Calculations on C8H12CuN4O6V2 (P21/c) with r²SCAN+rVV10 yield an exfoliation energy of 17.6 meV/Å², an exfoliation energy of 24 meV/atom, a layer ionisation energy of 5.31 eV and a layer electron affinity of 3.49 eV.
Calculations on MgSiS3 (P21/m) with r²SCAN+rVV10 yield an exfoliation energy of 12.8 meV/Å², an exfoliation energy of 27 meV/atom, an exfoliation energy from a better stacking of 15.3 meV/Å² and a layer ionisation energy of 6.61 eV.
With r²SCAN+rVV10, we obtain for AuInTe₂ (Pbcn, #60) an exfoliation energy of 23.5 meV/Å², an exfoliation energy of 115 meV/atom and an exfoliation energy from a better stacking of 24.0 meV/Å².
With r²SCAN+rVV10, we obtain for BSe (boron monoselenide) (Fmm2, #42) an exfoliation energy of 16.2 meV/Å², an exfoliation energy of 37 meV/atom, an exfoliation energy from a better stacking of 17.2 meV/Å² and a layer ionisation energy of 5.88 eV.
Calculations on Cu₂(OH)₃Cl (dicopper chloride trihydroxide) (P2₁/m, #11) with r²SCAN+rVV10 yield an exfoliation energy of 45.0 meV/Å², an exfoliation energy of 85 meV/atom, an exfoliation energy without relaxing the layer of 54.4 meV/Å² and a layer ionisation energy of 5.43 eV.
Calculations on InGaSeS₂ (Cmc2₁, #36) with r²SCAN+rVV10 yield an exfoliation energy of 17.1 meV/Å², an exfoliation energy of 41 meV/atom, a layer ionisation energy of 6.90 eV and a layer electron affinity of 4.41 eV.
With r²SCAN+rVV10, we obtain for NaSn(HPO₄)F (Pnma, #62) an exfoliation energy of 35.7 meV/Å², an exfoliation energy of 49 meV/atom and a layer ionisation energy of 5.46 eV.
Calculations on GaAlS₃ (C2/m, #12) with r²SCAN+rVV10 yield an exfoliation energy of 17.7 meV/Å², an exfoliation energy of 38 meV/atom, a layer ionisation energy of 7.10 eV and a layer electron affinity of 4.60 eV.
With r²SCAN+rVV10, we obtain for BiAuCl₄ (C2/c, #15) an exfoliation energy of 15.8 meV/Å², an exfoliation energy of 58 meV/atom and a layer ionisation energy of 7.21 eV.
Calculations on MnTiSe₄ (C2/m, #12) with r²SCAN+rVV10 yield an exfoliation energy of 20.9 meV/Å², an exfoliation energy of 75 meV/atom, a layer states at Fermi level of 0.27 per eV per atom, a layer band overlap of 0.44 eV and a layer work function of 5.47 eV.
Calculations on Cd(OH)₂ (cadmium dihydroxide) (P3̄m1, #164) with r²SCAN+rVV10 yield an exfoliation energy of 36.7 meV/Å², an exfoliation energy of 78 meV/atom, a layer ionisation energy of 4.65 eV, a layer electron affinity of 1.78 eV and a layer thickness between outermost nuclei of 4.12 Å.
With r²SCAN+rVV10, we obtain for Al2Se5 (C2/m) an exfoliation energy of 16.2 meV/Å², an exfoliation energy of 64 meV/atom, an exfoliation energy from a better stacking of 16.4 meV/Å² and a layer ionisation energy of 5.71 eV.
With r²SCAN+rVV10, we obtain for Cu2PtCl6 (R-3) an exfoliation energy of 18.5 meV/Å², an exfoliation energy of 68 meV/atom and a layer ionisation energy of 6.30 eV.
With r²SCAN+rVV10, we obtain for Na2TcI8 (C2/m) an exfoliation energy of 8.0 meV/Å², an exfoliation energy of 57 meV/atom and an exfoliation energy from a better stacking of 11.1 meV/Å².
Calculations on C6H4N4O3Zn (P21/c) with r²SCAN+rVV10 yield an exfoliation energy of 18.4 meV/Å², an exfoliation energy of 24 meV/atom, a layer ionisation energy of 6.04 eV and a layer electron affinity of 2.81 eV.
Calculations on ScOCl (scandium oxide chloride) (Pmmn, #59) with r²SCAN+rVV10 yield an exfoliation energy of 12.8 meV/Å², an exfoliation energy of 29 meV/atom, a layer ionisation energy of 8.71 eV and a layer electron affinity of 3.88 eV.
Calculations on NaPbBiO3 (P21/m) with r²SCAN+rVV10 yield an exfoliation energy of 18.0 meV/Å², an exfoliation energy of 51 meV/atom, an exfoliation energy from a better stacking of 21.2 meV/Å² and a layer ionisation energy of 4.76 eV.
Calculations on NpHIBr (R3m, #160) with r²SCAN+rVV10 yield an exfoliation energy of 14.2 meV/Å², an exfoliation energy of 50 meV/atom and a layer step in vacuum level of 0.26 eV.
With r²SCAN+rVV10, we obtain for NaH₂SeI (Pmma, #51) an exfoliation energy of 18.7 meV/Å², an exfoliation energy of 67 meV/atom and a layer ionisation energy of 5.55 eV.
With r²SCAN+rVV10, we obtain for CrP₂S₆ (R3, #146) an exfoliation energy of 17.3 meV/Å², an exfoliation energy of 57 meV/atom, an exfoliation energy from a better stacking of 17.9 meV/Å² and a layer work function of 6.54 eV.
Calculations on CuAuTe (C2/m, #12) with r²SCAN+rVV10 yield an exfoliation energy of 25.4 meV/Å², an exfoliation energy of 71 meV/atom, a layer states at Fermi level of 0.24 per eV per atom, a layer work function of 4.58 eV and a layer thickness between outermost nuclei of 4.92 Å.
With r²SCAN+rVV10, we obtain for YSbBr₆ (C2, #5) an exfoliation energy of 10.6 meV/Å², an exfoliation energy of 57 meV/atom and a layer ionisation energy of 7.01 eV.
Calculations on CmOI (P4/nmm, #129) with r²SCAN+rVV10 yield an exfoliation energy of 16.8 meV/Å², an exfoliation energy of 45 meV/atom and a layer ionisation energy of 6.53 eV.
Calculations on SrMn3Br8 (R-3m) with r²SCAN+U+rVV10 yield an exfoliation energy of 11.5 meV/Å², an exfoliation energy of 54 meV/atom, a layer ionisation energy of 7.12 eV and a layer electron affinity of 3.28 eV.